Calculated properties

| Compound | System | Functional | Remark | Result |
|---|---|---|---|---|
| bare Pnma-NiSi(010) (shortest cell edge along b) | surface Si atom (bonded to 4 Ni and Si, and to Si of the adsorbate; 0.2 Å above the adsorbate-free surface's top heavy atom; one of 2 alike) beside intact adsorbed SiF2, areal coverage of 0.89 per square nanometer | RPBE ΔSCF on r2SCAN+rVV10 geometries | its lab check passed, but had no case like this; the thin slab distorts; the surface is metastable, as it has a lower form; at best metastable, as a reacted form is lower | EB(Si 2p3/2) (EF = 0, calibrated to one experimental line) 99.13 eV; XPS chemical shift of Si 2p3/2 from the substrate component -0.55 eV |
| Si(100)-(2×1), with one H on each dimer atom | surface Si atom (bonded to 3 Si, and to V of the adsorbate; 0.1 Å above the adsorbate-free surface's top heavy atom) beside the adsorbed product of the step Si-H* + V(NMe2)4 → Si-V(NMe2)3* + HNMe2, coverage 0.85 per nm² | PBEsol ΔSCF on r2SCAN+rVV10 geometries | its lab check passed, but had no case like this; the product may have lower forms | BE(Si 2p3/2) relative to E_vac of the surface prior to adsorption (single-line experimental calibration) 103.66 eV; XPS chemical shift of Si 2p3/2 from the substrate component -0.33 eV |
| bare Si0.5Ge0.5(100), with buckled dimers (p(2×2)) | Si atom (bonded to 3 Cl and Si, and to Ge of the surface) of intact adsorbed Si2Cl6, coverage 0.82 per nm² | PBEsol ΔSCF on r2SCAN+rVV10 geometries | its lab check passed, but had no case like this; one random arrangement of the alloy; at best metastable, as a reacted form is lower | BE(Si 2p3/2) relative to E_vac of the surface prior to adsorption (single-line experimental calibration) 106.54 eV; XPS chemical shift of Si 2p3/2 from the substrate component 2.25 eV |
| α-quartz SiO2(0001) with 9.7 geminal silanols per nm² | Si atom (in Cl5Si2; bonded to 3 Cl and Si) of the adsorbed product of the step O-H* + Si2Cl6 → O-Si(SiCl3)Cl2* + HCl (SiCl3 = trichlorosilyl), coverage 0.70 per nm² | r2SCAN ΔSCF on r2SCAN+rVV10 geometries | its lab check passed, but had no case like this; the product may have lower forms | BE(Si 2p3/2) relative to E_vac of the surface prior to adsorption (single-line experimental calibration) 108.63 eV; XPS chemical shift of Si 2p3/2 from the substrate component -0.06 eV; Si 2p3/2 CLS in the initial-state approximation, relative to the substrate peak 0.63 eV; final-state relaxation term in BE(Si 2p3/2) − BE(substrate Si 2p3/2) -0.69 eV |
| bare (110) surface of rutile SnO2 | Si atom (in C3H9Si; bonded to 3 C, and to O of the surface) of reacted SiMe3Cl (split into C3H9Si (on O) and Cl (on Sn)), areal coverage of 0.78 per square nanometer | r2SCAN ΔSCF on r2SCAN+rVV10 geometries | its lab check passed, but had no case like this; other products may be lower | BE(Si 2p3/2) relative to E_vac of the surface prior to adsorption (single-line experimental calibration) 106.65 eV |
| bare Pt(111) | Si atom (in C5H16NSi2; bonded to N and 2 C, and to Pt of the surface) of reacted SiMe3(NHSiMe3) (split into C5H16NSi2 (on Pt) and CH3 (on Pt)), coverage 0.94 per nm² | r2SCAN ΔSCF on r2SCAN+rVV10 geometries | its lab check passed, but had no case like this; other products may be lower | EB(Si 2p3/2) (EF = 0, calibrated to one experimental line) 100.04 eV |
| OH-terminated m-ZrO2(-111) (4.5 bridging OH nm⁻²) | Si atom (bonded to 2 H and 2 N, and to O of the surface) of intact adsorbed SiH2(NHtBu)2, areal coverage of 0.75 per square nanometer | HSE06 ΔSCF on r2SCAN+rVV10 geometries | its lab check passed, but had no case like this; a bond of the surface opens | BE(Si 2p3/2) relative to E_vac of the surface prior to adsorption (single-line experimental calibration) 105.97 eV |
| pristine ruthenium (0001) substrate | Si atom (bonded to 3 O and C) of intact adsorbed (3-aminopropyl)triethoxysilane, areal coverage of 0.63 per square nanometer | PBEsol ΔSCF on r2SCAN+rVV10 geometries | its lab check passed, but had no case like this | EB(Si 2p3/2) (EF = 0, calibrated to one experimental line) 102.45 eV |